Simulation summary

bulk SiGe (F-43m) in which 3.12% of the silicon sites are occupied by vanadium (impurity density 7.3×10²⁰ cm⁻³), ordered alloy, periodic dopants (q = 0, site sym. -43m), undoped r2SCAN cell by r2SCAN meta-GGA (remark: not checked against measurements) → mean nearest-neighbour distance of vanadium 2.460 Å, off-site displacement of the vanadium atom 0.00 Å, magnetic moment per impurity atom 2.2 μB, average bond length of the replaced host atom before doping 2.402 Å
2H-MoS2 (P63/mmc) substitutionally doped with vanadium to 5.8×10²⁰ cm⁻³ (3.12% of the molybdenum sites), bulk layered host, neutral dopant superlattice, pristine r2SCAN+rVV10 lattice constants, dopant site symmetry -6m2 by r²SCAN+rVV10 (remark: not checked against measurements) → mean nearest-neighbour distance of vanadium 2.351 Å, off-site displacement of the vanadium atom 0.00 Å, average bond length of the replaced host atom before doping 2.405 Å